zinc blende gallium(III) arsenide, Ga_As–S_As pair, charge +1, spin 1, about Cs symmetry, nucleus: As with 4 Ga at 2.45 to 2.49 Å, 3.94 Å from the atom with the most spin, mean of 2 alike
functional: HSE
remark: the ground state is unsure; the isotropic part lacks core polarization; in a test radical the isotropic part was over 25% off the all-electron value
⁷⁵As A-tensor principal value closest to zero: 8.52 MHz
⁷⁵As principal hyperfine coupling constant of intermediate magnitude: 9.78 MHz
⁷⁵As principal hyperfine coupling constant of largest magnitude: 46.1 MHz